DFT-PBE predicts that the (111) surface of Ta [Im-3m] (4.7 Å film) has a density of states within about 0.2 eV of the Fermi energy of 0.977 states/eV per atom.
DFT-r2SCAN gives a (100) film of In6Al (about 12 Å thick, with Sn for the outermost In) (remark: doubtful) a density of states within about 0.2 eV of the Fermi energy of 0.359 states/eV per atom.
MS2 predicts that NbTa2C3 [Immm, no. 71] has a density of states within about 0.2 eV of the Fermi energy of 0.312 states/eV per atom.
DFT-PBEsol gives a (001) film of Ta3Ge2Si4 (thickness ≈ 13 Å, indexed as {0001} in the underlying hexagonal cell, Pt substituted for the outermost Si) a density of states within about 0.2 eV of the Fermi energy of 0.580 states/eV per atom.
DFT-r2SCAN predicts that the CsCl-type FeCo (1 1 0) surface (film thickness 11.9 Å) has a density of states within about 0.2 eV of the Fermi energy of 0.405 states/eV per atom and a highest spin moment of any atom of 3.042 μ_B.
DFT-PBE predicts that the (100) surface of NiSi [Pmmn] (5.9 Å film) has a density of states within about 0.2 eV of the Fermi energy of 0.367 states/eV per atom.
DFT-PBEsol predicts that the (110) surface of FeCo4 [I4/mmm] (6.9 Å film) has a density of states within about 0.2 eV of the Fermi energy of 1.167 states/eV per atom, a spin polarisation of the electronic states near the Fermi level of -71.73 % and a highest spin moment of any atom of 2.870 μ_B.
WC gives Au3In2Sb5 [R3m, no. 160] a density of states within about 0.2 eV of the Fermi energy of 0.584 states/eV per atom.